First-principles data

[PBE] cubic K3Sb, P = 1 GPa: lowest optical phonon frequency at Γ (imaginary shown as negative) = 66.94 cm-1
[Stillinger-Weber (force field)] HgSe2Te2Zn3 (Pmm2), uniaxial strain ∥ [100]: +1.5%, transverse dimensions constant: lowest optical phonon frequency at Γ (imaginary shown as negative) = 52.09 cm-1
[r2SCAN] WMo2C3 (P-6m2), at 9 GPa: lowest optical phonon frequency at Γ (imaginary shown as negative) = 172.7 cm-1
[PET-OMat-S (machine-learned potential)] BaLu2Zr (P-6m2): lowest optical phonon frequency at Γ (imaginary shown as negative) = 17.86 cm-1
[PET-OMat-S (machine-learned potential)] As2GaIn (P3m1), -1.5% biaxial strain in (0001), no Poisson relaxation: lowest optical phonon frequency at Γ (imaginary shown as negative) = 42.05 cm-1
[rigid-ion Morse (force field)] rhombohedral BaO3Ti (remark: doubtful): lowest optical phonon frequency at Γ (imaginary shown as negative) = 191.7 cm-1
[PBE] CdMgO4Zn2 (Amm2), (001) in-plane biaxial strain of +2.4%: lowest optical phonon frequency at Γ (imaginary shown as negative) = 58.88 cm-1
[PBE] AsBInSb (R3m): lowest optical phonon frequency at Γ (imaginary shown as negative) = 22.92 cm-1
[PET-OMAD-S (machine-learned potential)] As6Ta5 (P63/mcm): lowest optical phonon frequency at Γ (imaginary shown as negative) = -59.13 cm-1
[PBEsol] Al2KNaTe4 (I422), ε_[001] = +3%, uniaxial: lowest optical phonon frequency at Γ (imaginary shown as negative) = 49.03 cm-1
[PBEsol] bromellite (BeO), applied [0001]–[11-20] shear of +3.38%: lowest optical phonon frequency at Γ (imaginary shown as negative) = 322.7 cm-1, ⟨ε∞⟩ = 3.126 [experimental value: unstrained BeO (P63mc): electronic permittivity = 3 (optical dielectric constant)]
[PBEsol] MgO2Zn (R-3m): lowest optical phonon frequency at Γ (imaginary shown as negative) = 165.1 cm-1
[vdW-DF2] AlCuRu (F-43m), +3% biaxial strain in (111), no Poisson relaxation: lowest optical phonon frequency at Γ (imaginary shown as negative) = 147.5 cm-1
[PBE] BaO6SrZr2 (P4/mmm): lowest optical phonon frequency at Γ (imaginary shown as negative) = -34.73 cm-1
[PET-MAD-S 1.6 (machine-learned potential)] Al2AsSb (R3m), ε_[11-20] = +2%, uniaxial: lowest optical phonon frequency at Γ (imaginary shown as negative) = 61.75 cm-1
[BLYP] wurtzite HgTe: lowest optical phonon frequency at Γ (imaginary shown as negative) = 22.63 cm-1